Crystal; Case; Theory; Remark; C_Q (e²qQ/h) of ⁶⁷Zn [MHz]
InGaZnO4 with an amorphous structure; "Zn atom (bonded to 4 O; 2.78 Å from the defect) at interstitial H (charge -1; as a hydroxyl; nearest metals In at 2.6 Å, Zn at 2.6 Å, Ga at 2.7 Å, In at 2.7 Å and In at 2.7 Å)"; HSE06 on r2SCAN geometries; "such values missed their lab check; a learned potential made the glass; metals trap two of the electrons, and in HSE06 such forms are almost never as stable as charge +1"; 21.7